Formula, Symmetry, System, Functional, Result
Cs3TaSe3Te, "Cmc21, orthorhombic", -, LDA, hole mass (harmonic mean over directions) 1.786 m_e
corundum-type In2S3, -, +0.5% uniaxial strain along [11-20], r2SCAN, "hole mass (harmonic mean over directions) 0.714 m_e; energy relative to the unstrained cell 0.139 meV/atom; uniaxial stress, positive in tension 0.418 GPa"
ordered Sr2Mg0.5Zn0.5Sb2, "Cm, monoclinic", -0.75% biaxial strain in the (001) plane, PBEsol, "hole mass (harmonic mean over directions) 0.258 m_e; energy relative to the unstrained cell 0.747 meV/atom; mean in-plane stress, positive in tension -0.477 GPa"
C16H4Br4N4, "P-1, triclinic", +1.2% biaxial strain in the (100) plane, vdW-DF2, hole mass (harmonic mean over directions) 1.368 m_e